Computed values

Task: estimate the r²SCAN result for Au substituting for Ag (next to 12 Ag) in ZrAg5 [C2/m, No. 12] (1 in 30).
Answer: density of electronic states g(E) within roughly 0.4 eV on either side of the Fermi level 0.426 states/eV per atom

Q: What does HSE give for Zn substituting for Ga (site 3 of 7) in Mg3Ga13 [Amm2, No. 38] (1 in 26)?
A: The density of electronic states g(E) within roughly 0.4 eV on either side of the Fermi level is 0.326 states/eV per atom.